DFT results

r2SCAN on HSE06 geometries predicts that Al on Sn's site next to In on Sn's site in rutile SnO2 (space group P42/mnm) (charge -1, spin 1/2, about Cs symmetry, nucleus: Sn with 6 O at 2.05 to 2.07 Å, 4.83 Å from the atom with the most spin) (remark: the isotropic part lacks core polarization) has an isotropic component of the tin-119 hyperfine tensor of 17.3 MHz and an anisotropic ¹¹⁹Sn hyperfine coupling constant b (A∥ = a + 2b) of 0.44 MHz.